Simulation summary

Crystal, Space group, Theory, Result
SrCa2Au3, No. 65, r2SCAN meta-GGA, N(EF) 0.67 per eV per atom
MnPd3Al2, No. 123, r2SCAN meta-GGA, elastic modulus c11 179 GPa; elastic modulus c12 141 GPa; elastic modulus c13 134 GPa; elastic modulus c33 202 GPa; elastic modulus c44 93.3 GPa; elastic modulus c66 79.5 GPa
CsAlP2SeS6, No. 5, HSE06 hybrid DFT, computed bandgap 3.5 eV
SbAs3, R3m, HSE06 hybrid DFT, bandgap calculated with spin–orbit coupling (SOC) 0.00 eV
RbNaPdF6, P312, r2SCAN meta-GGA, average Bader charge of Rb 0.94 e; average Bader charge of Na 0.91 e; average Bader charge of Pd 1.89 e; average Bader charge of F -0.62 e
Nd[B(OH)4](SO4)·2H2O, No. 11, r2SCAN+rVV10, conduction-band effective mass 0.55 m₀
AgMn(SO4)2, No. 12, r2SCAN+U, formation energy relative to the convex hull 0.0 meV/atom; calculated density 3.92 g cm⁻³
CoNi3, No. 194, r2SCAN meta-GGA, real part of the relative permittivity at 633 nm -17; imaginary relative permittivity (2nk) at 633 nm 28
YPt5Si2, No. 71, r2SCAN meta-GGA, interband contribution to ε2 at 3 eV 12; interband contribution to ε2 at 5 eV 7.5
W2CrIr9, No. 123, r2SCAN+SOC, orbital magnetic moment of tungsten with spins along c -0.029 Bohr magnetons; orbital magnetic moment of chromium with spins along c 0.100 Bohr magnetons; W orbital moment for magnetization along the a axis -0.020 Bohr magnetons; Cr orbital moment for magnetization along the a axis 0.062 Bohr magnetons
Te3Se, No. 59, r2SCAN+rVV10, partial DOS of Te 5s states at EF per eV and Te atom 0.014; partial DOS of Te 5p states at EF per eV and Te atom 0.26; partial DOS of Se 4p states at EF per eV and Se atom 0.13
YbB2C, P42/mbc, r2SCAN meta-GGA, average Bader charge of Yb 1.56 e; average Bader charge of B 0.46 e; average Bader charge of C -2.48 e
MgZn7, No. 225, r2SCAN meta-GGA, elastic modulus c11 112 GPa; elastic modulus c12 57.4 GPa; elastic modulus c44 9.5 GPa
C18H42B20, No. 2, r2SCAN+rVV10, effective electron mass at 9° to the [011] direction 5.4 m₀; effective electron mass at 21° to the [1−11] direction 47 m₀; electron mass in a direction 21° away from the perpendicular to the b–c plane 47 m₀
TiTa2Sn, No. 63, r2SCAN meta-GGA, average Bader charge of Ti 1.12 e; average Bader charge of Ta 0.08 e; average Bader charge of Sn -1.28 e
K3CeTb2S6, C2/m, r2SCAN+rVV10, ΔHf -2.2 eV atom⁻¹
CaGaAl, No. 187, r2SCAN meta-GGA, average Bader volume per Ca atom 14.7 Å3; average Bader volume per Ga atom 35.0 Å3; average Bader volume per Al atom 18.6 Å3
Au2ZnGa2, No. 164, r2SCAN meta-GGA, volume-normalised absorption cross-section of a small spherical particle in water over 400–700 nm 8.9 μm²/μm³; volume-normalised absorption cross-section of a small spherical particle in water over 700–1350 nm 4.6 μm²/μm³
ZnCr2PaO8, No. 22, r2SCAN+U, net magnetic moment μ 0.2 μB per atom
Ag3MgCl8, No. 12, r2SCAN+rVV10, mean atomic volume 23 A^3/atom
CsZnBr3, C2/m, r2SCAN+rVV10 shifted to the HSE06 gap, "energy at which direct absorption first reaches 1 per micrometre 5.07 eV; computed energy difference ΔE (absorption onset minus band gap) 0.09 eV; energy at which direct absorption first reaches 10 per micrometre 5.76 eV; linear absorption coefficient (direct transitions, 589 nm) 0.00 per μm; ideal solar conversion efficiency of a 0.5 micron thick PV cell without phonon-assisted absorption 0.0 %"
BiHfSnO6, No. 102, r2SCAN meta-GGA, number of electrons in occupied 5s states per Sn atom 0.6; mean energy of the filled tin 5s states measured from the Fermi level -7.41 eV; number of electrons in occupied 5p states per Sn atom 0.8; mean energy of the filled tin 5p states measured from the Fermi level -4.99 eV; number of electrons in occupied 2p states per O atom 5.0; mean energy of the filled oxygen 2p states measured from the Fermi level -3.39 eV
Ti2Rh3Pt3, No. 47, r2SCAN meta-GGA, nearest-neighbour bond length d(Ti–Rh) 2.69 Å; nearest-neighbour bond length d(Rh–Pt) 2.71 Å; Pt–Pt nearest-neighbor distance 2.73 Å
CsGdCdTe3, No. 63, r2SCAN+rVV10 shifted to the HSE06 gap, n(0) 2.52; clamped-ion dielectric permittivity ε(∞) 6.35; refractive index at 589 nm 2.79; optical anisotropy Δn in the long-wavelength limit 0.157; Δn(589 nm) 0.241; energy at which direct absorption first reaches 1 per micrometre 2.48 eV